[r²SCAN] YPt3B (P4mm, tetragonal): D_calc = 14.38 g/cm³, avg. NN distance rNN = 2.279 Å, unit-cell edge length a = 3.957 Å, unit cell dimension c = 5.051 Å, mean bond length between the Y site and its 16 nearest neighbours = 3.107 Å
[GGA-PBEsol] CaCdGe (P4/nmm, tetragonal) (remark: without LO-TO splitting): highest optical phonon frequency at Γ = 186 cm-1
[HSE12s] Zr2Te4SeS (Pm, monoclinic) (remark: doubtful: it includes the strain energy of another functional's geometry): ZrTe2S–ZrTe2Se mixing energy (P21/m endmembers as reference) = -1.300 meV atom⁻¹
[r²SCAN+D3(BJ)] As4Se3 (R-3m, rhombohedral): calculated bandgap = 0.00 eV
[LDA] KAlS2 (P-4m2, tetragonal) (remark: doubtful): mh* (harmonic average over directions) = 1.387 m0
[LDA] LiBaTlSb2 (I-4m2, tetragonal): mean density of states in a window of roughly ±0.2 eV centred on EF = 0.212 states/eV per atom
[PBEsol+DMFT] rhombohedral BiFeO3 (R3c, rhombohedral), -3% (0001) biaxial strain, out-of-plane dimension fixed: maximum dynamically screened moment of a d shell in the paramagnetic state = 4.654 Bohr magnetons, max. instantaneous d moment = 4.685 Bohr magnetons
[SevenNet-0 (machine-learned potential)] YRhCoP2 (I-4m2, tetragonal) (remark: not the ground state): bulk modulus B0 = 155 GPa